Calculated properties

Task: estimate the GGA-PBEsol result for LaYScAlO$_{6}$ in R3, No. 146 (+1.6% (0001) biaxial strain, out-of-plane dimension fixed) (remark: without LO-TO splitting).
Answer: highest optical phonon frequency at Γ 674 cm-1

Task: estimate the PET-OMAD-S+D3(BJ) (machine-learned potential) result for In$_{4}$AlP$_{4}$As in R3m, No. 160 (remark: without LO-TO splitting).
Answer: highest optical phonon frequency at Γ 439 cm-1